RPA+rSE@PBEsol//r2SCAN+rVV10 predicts that H2O on amorphous SiO2 with 4.1 Si-CH3 groups/nm² (not dissociated, surface concentration 0.69E14 cm-2) (remark: not checked against measurements; one small patch, and a learned potential made the glass) has a ΔE_ads (negative means binding) of -0.39 eV.